pyrochlore Sc2Si2O7 (#227), +4.5% shear strain between [001] and [110] by r²SCAN -> CBM effective mass 2.50 mₑ
C2Cl4N3P (#63), -2% uniaxial strain along [001] by rVV10 (remark: doubtful) -> CBM effective mass 3.15 mₑ
S8O (#29) by rev-vdW-DF2 -> CBM effective mass 2.09 mₑ
Rb2LiAlH6 (#225) by HSE12 -> CBM effective mass 0.44 mₑ
InGeS3 (#162) by rev-vdW-DF2 -> CBM effective mass 0.17 mₑ
CdAl2O4 (R3m) by EV93 -> CBM effective mass 0.36 mₑ
Mg3Be2Se4Te (#160) by r²SCAN -> CBM effective mass 0.22 mₑ
tetragonal CaTiO3 (I4/mcm), -1.5% uniaxial strain along [110] by r²SCAN (remark: doubtful) -> CBM effective mass 0.89 mₑ